Computed values

[r2SCAN] Ni2VAl (space group Fm-3m), (331) surface, no spin: WF = 4.7 eV
[r2SCAN] (3 1 0) Sr3Hg2 surface (space group P4/mbm, no. 127): WF = 2.8 eV
[r2SCAN] (1 0 5) ErNi2Ge2 surface (space group I4/mmm, no. 139), no spin: WF = 4.1 eV
[PBEsol] (10-12) LuCo3Be2 surface (space group P6/mmm, no. 191): WF = 4.0 eV
[r2SCAN] (1 1 4) MgZr3Pd12 surface (space group P4/mmm, no. 123): WF = 4.6 eV
[r2SCAN+rVV10] (0 0 1) Ba2TaS4 surface (space group I4/mmm, no. 139): WF = 2.8 eV
[r2SCAN] L10 FePd (space group P4/mmm), (101) surface: WF = 4.6 eV
[r2SCAN+rVV10] (1 0 5) CsPt2Bi2 surface (space group I4/mmm, no. 139): WF = 3.0 eV
[r2SCAN+rVV10] (1 1 1) NbMo5 surface (space group Cmmm, no. 65): WF = 4.0 eV
[r2SCAN] Co2Si3 (space group P63/mmc), (11-23) surface, no spin: WF = 4.6 eV
[r2SCAN+rVV10] (10-17) PtAu2Sn4 surface (space group R-3m, no. 166): WF = 4.4 eV
[r2SCAN] (2 1 0) AuCd3 surface (space group Pm-3m, no. 221): WF = 4.1 eV
[r2SCAN] Li3TiIn4 (space group P4/mmm), (102) surface: WF = 3.7 eV
[r2SCAN] Y2NiIn8 (space group P4/mmm), (001) surface, no spin: WF = 4.3 eV
[r2SCAN] (1 0 0) Mn3Ga2Al surface (space group Cmmm, no. 65): WF = 4.5 eV
[r2SCAN+rVV10] (2 1 1) Ti3Zn2O surface (space group P4132, no. 213): WF = 3.7 eV